Within RPBE//rev-vdW-DF2, θ-CuAl2(001) slab with Al termination and a CHC adsorbate layer (slab cell with a surface area of 1.46 nm²) (remark: not checked against measurements; the surface itself rearranges; lies above a mixture of thinner and denser layers in rev-vdW-DF2) is found to have an E_form per adsorbate (mean, 4.1 nm⁻², reference states CH4(g), H2(g)) of 3.96 eV. Within transition-state theory on optB88-vdW//r2SCAN+rVV10, the reaction [C4H11O3Si]* + Ru(tmm)(CO)3 → [C4H11O3Si]Ru(tmm)(CO)2* + CO (Ru(tmm)(CO)3 = tricarbonyl(trimethylenemethane)ruthenium) at a full inhibitor layer of butyltrihydroxysilane (bound by Si(nBu)(OH)3 + NH2* → SiC4H11O3* + NH3; 3.4 per nm²) on amorphous Si3N4 with 4.3 NH2 and 4.3 NH per nm² (1.16 nm² cell, gas at 10 Pa) (remark: not checked against measurements; its edge-sharing tetrahedra may be unusually reactive; one patch of a glass that a learned potential made; the slab has a lower form; with estimated vibrations) is found to have a log10(net TOF / s⁻¹) at 150 °C, without competing reactions of -15.7, a log10(net TOF / s⁻¹) at 250 °C, without competing reactions of -12.8 and a log10(net TOF / s⁻¹) at 350 °C, without competing reactions of -10.7. the second intermediate in the aqueous cleavage of the Si-O bond of Si(NHSiH3)(OSiH3)(OH)-OSiH3 (a cluster model of silicon oxynitride) by acid hydrolysis with H3O⁺ (3 further explicit waters, etchant at 1 mol/L, associative path; at this point: adduct) was studied in B3LYP-D4/C-PCM, where its Si–O distance to the leaving group equals 1.708 Å. Within r2SCAN, an In atom (bonded to 5 O; 2.10 Å from the defect) at an O vacancy (charge +2; the missing O was bonded to 2 In and 1 Zn; nearest metals In at 2.0 Å, In at 2.1 Å, Zn at 2.8 Å, Zn at 3.3 Å and Zn at 3.5 Å) in amorphous In-Zn oxide (In:Zn = 1:1) (remark: not checked against measurements; a learned potential made the glass; without the cell's charged background, about 0.2 eV higher per unit of positive charge; with the core hole its sign may differ) is found to have an initial-state In 1s core-level shift (CLS) from the mean In binding energy in the defect-free film of 0.03 eV and an In 1s BE shift (initial state only, same atom, defective minus pristine) of 0.28 eV. Within RPBE, CH2 on an otherwise clean Ru(0001) surface (adsorbed as the whole molecule, 0.99 per square nanometre) is found to have a d_min(C_ads-Ru_surf) of 2.08 Å. Within PBEsol on rescaled r2SCAN geometries, an interstitial nitrogen atom in RhAl in Pm-3m (energetically most favorable site, gaseous N2 as the N reservoir) (remark: not checked against measurements) is found to have a heat of solution without zero-point correction of 2.65 eV and an energy of dissolution (r2SCAN ZPVE included) of 2.67 eV. the reaction of HCl with Sc(OH)F(H2O)–OSc(OH)2(H2O) (model compound for Sc2O3) that cleaves the Sc–O linkage in aqueous solution (route starting with metal binding of the new group, in 1 M pre-associated etchant with 3 extra explicit solvent waters) was studied in PBE0-D3(BJ)/SMD//B3LYP-D4 (remark: this method missed its lab check; the metal has fewer neighbors than in many solids, so may react far more easily than its film; the metal may hold too few waters; ωB97M-V's barriers on metals are below measured ones; forms with a further bridge, which can be much lower, were left out), where its largest free energy barrier at 25 °C measured from the reactants or any preceding minimum equals 50.0 kJ mol⁻¹ and its common logarithm of the transition-state theory (TST) rate per bond per second with 1 molar pre-associated etchant at 25 °C equals 4.0. Within r2SCAN+rVV10, the reaction O-[C4H12NSi]* + Ru(acac)3 → O-Ru(acac)2* + [C4H12NSi]acac (Ru(acac)3 = tris(acetylacetonato)ruthenium) at a full inhibitor layer of bis(dimethylamino)dimethylsilane (bound by SiMe2(NMe2)2 + H* → SiC4H12N* + C2H7N; 0.7 per nm²) on methyl-terminated amorphous SiO2 with residual OH (2.8 Si-CH3 and 1.4 OH per nm²), a model of SiOCH (in-plane cell area 1.45 nm²) (remark: not checked against measurements; a higher saddle may lie on the way; crowded by its periodic images; one patch of a glass that a learned potential made; the slab may have a lower form) is found to have an energy barrier with respect to the adsorbed state of 3.54 eV. Ta in Im-3m ((112)[-1-11] shear at a constant hydrostatic pressure of 4 GPa, other stress components relaxed, stress and strain relative to the hydrostatic state) was studied in r2SCAN, where its relative volume change at 1.4% shear strain equals 0.0 %, its relative volume change at 3.5% shear strain equals 0.1 %, its relative volume change at 7% shear strain equals 0.2 %, its relative volume change at 10.5% shear strain equals 0.3 % and its relative volume change at 14% shear strain equals 0.5 %. Within r2SCAN ΔSCF on r2SCAN+rVV10 geometries, a Br atom (bonded to Ti; one of 4 alike) of gaseous titanium tetrabromide (TiBr4) (isolated molecule) is found to have an E_B(Br 3d5/2) (E_vac = 0, calibrated to one experimental line) of 76.04 eV, a Br 3d5/2 XPS chemical shift referenced to the Br atom bonded to H in the free HBr molecule of -1.32 eV, an initial-state contribution to the Br 3d5/2 core-level shift relative to Br bonded to H in gas-phase HBr of 0.20 eV and a Br 3d5/2 core-level shift minus its initial-state part, relative to Br bonded to H in gas-phase HBr of -1.52 eV. Within PBEsol on r2SCAN+rVV10 geometries, a T-phase (P4mm) PbZr0.5Ti0.5O3 (001) layer between two grounded Al (001) contacts (17 cation planes thick, ending in (Zr,Ti)O2, ordered alloy, fcc Al strained to fit the film, abrupt single-domain model) (remark: the same calculation in HSE06 missed its lab check; carriers spilled into the film in r2SCAN+rVV10, so barriers and fields reflect a pinned band edge, not the interface) is found to have a φ_Bn at the interface where P points from the electrode into the film of -0.22 eV, a Φ_n (P pointing toward the interface) of 0.46 eV, an E_F − E_V at the interface that the polarisation points away from of 2.60 eV and a hole Schottky barrier height with polarization pointing toward the interface of 1.92 eV. gaseous WOCl2 was studied in PBE0-D3(BJ) (remark: a ground state's spin is unsure), where its tungsten-chlorine bond length (central atom to ligand atom) equals 2.263 Å, its tungsten-oxygen bond length (central atom to ligand atom) equals 1.67 Å, its intrinsic atomic orbital charge of the central W atom equals 1.24 e and its partial atomic charge of the central W by Bader partitioning equals 1.99 e.